Crystal	Space group	System	Theory	Remark	Result
Nb1 Te4 W1	Cm	freestanding sheet, number of layers: 1	rev-vdW-DF2	-	average nearest-neighbor distance 2.751 angstrom; vertical height h between the lowest and highest atoms 3.855 angstrom; lattice parameter a 3.573 angstrom; length of lattice vector b 6.195 angstrom
Ag2 Al2 Sr1	Cmme	tin substituting for aluminum (4-fold site), sublattice concentration 1/12	DFT-r2SCAN	-	substitution energy E_sub -0.22 eV
Ag3 Cs1 F6	P1	neutral silver self-interstitial, supercell of 30 atoms	DFT-r2SCAN	-	greatest distance moved by any host atom 1.079 angstrom
Fe1 Mn3 Si4	R3	gold substituting for iron, sublattice concentration 1/4	DFT-PBEsol	-	near-Fermi-level density of states (DOS, window half-width ≈ 0.4 eV) 0.821 states/eV per atom; degree of spin polarisation around EF -15.41 %; total spin moment ms of the cell 8.739 μ_B; highest spin magnetic moment among all atomic sites 0.836 μ_B
Sc8As3SeS4	R-3m	Te substituting for S (site 1 of 2), 1 in 8	MGGAC	-	near-Fermi-level density of states (DOS, window half-width ≈ 0.4 eV) 0.427 states/eV per atom
Al1 As1 In2 N2	Imm2	-	vdW-DF2	-	near-Fermi-level density of states (DOS, window half-width ≈ 0.4 eV) 0.045 states/eV per atom
Al1 Ga4 In1 Sb6	Cm	-	BLYP	doubtful: it includes the strain energy of another functional's geometry	heat of formation -0.20 eV per atom
In1 Ir2 Mg1	Fm-3m	-	DFT-r2SCAN	-	calculated VBM–CBM gap 0.00 eV
Ir1 K1 S2	P-3m1	-	DFT-PBEsol	without LO-TO splitting	ω_max(Γ) 344 cm⁻¹
BaAl2Ge2	I4/mmm	(100) surface, 6.4 Å film	DFT (LDA)	doubtful	near-Fermi-level density of states (DOS, window half-width ≈ 0.2 eV) 0.411 states/eV per atom
Ag1 Cr1 F2 Te1	P2/m	chlorine substituting for fluorine, sublattice concentration 1/12	DFT-HSE06	doubtful: it includes the strain energy of another functional's geometry	substitution energy E_sub 2.58 eV
stannite Cu2ZnSiTe4	-	silver substituting for copper, sublattice concentration 1/8	SevenNet-l3i5 (machine-learned potential)	-	substitution energy E_sub 0.12 eV
C2 In2 Ti1 V3	P3m1	manganese substituting for titanium, sublattice concentration 1/4	PET-OMat-S (machine-learned potential)	-	substitution energy E_sub 1.51 eV
zinc-blende HgSe	F-43m	Li substituting for Hg, 1 in 16	MS0	doubtful: it includes the strain energy of another functional's geometry	substitution energy E_sub -1.31 eV
Al1 Ga2 Hf1 Zn3	C2/m	-	DFT-PBEsol	-	bulk modulus K 89 GPa
CrRh2Te4	C2/m	(110) surface, 3.8 Å film	DFT-PBEsol	-	E_vac − EF 4.38 eV
Ca1 Ga2 Pd1 Pt1	I-4m2	neutral calcium monovacancy, supercell of 25 atoms	DFT-HSE06	-	near-Fermi-level density of states (DOS, window half-width ≈ 0.4 eV) 0.375 states/eV per atom
Au1 Mg4 Pd3	R-3m	neutral magnesium monovacancy (14-fold site), supercell of 32 atoms	HISS	-	near-Fermi-level density of states (DOS, window half-width ≈ 0.4 eV) 0.277 states/eV per atom
Cu2 O1	Pn-3m	tin substituting for copper, sublattice concentration 1/16	DFT-r2SCAN	-	lattice parameter a 4.324 angstrom; average distance from the dopant site to its 2 nearest neighbors 2.280 angstrom; lattice volume change on a per-atom basis 4.599 %
Y2 Zn3 Zr1	P-3m1	(10-10) slab, 12.6 Å slab	HISS	-	E_vac − EF 3.13 eV
Co2 Fe3 Ni4 Pt3	Pmm2	palladium substituting for nickel (next to 4 Fe, 2 Ni and 6 Pt), sublattice concentration 1/16	DFT-r2SCAN	-	substitution energy E_sub 0.18 eV
Nb1 Sc1 Si1	P4/nmm	(100) slab, 9.6 Å slab	DFT-r2SCAN	-	average nearest-neighbor distance 2.709 angstrom; vertical distance between the film's topmost and bottommost nuclei 7.660 angstrom; shortest interatomic distance 2.647 angstrom
YbAgO2	R-3m	-	HSE03	-	near-Fermi-level density of states (DOS, window half-width ≈ 0.4 eV) 0.689 states/eV per atom
Be2 S1 Se1	I-42d	antimony substituting for sulfur, sublattice concentration 1/8	DFT-HSE06	doubtful: differences from other cells or methods may come from unequal k-meshes, smearings or other settings	calculated maximum gap around the Fermi energy 1.369 eV; total spin moment ms of the cell 1 μ_B; highest spin magnetic moment among all atomic sites 0.438 μ_B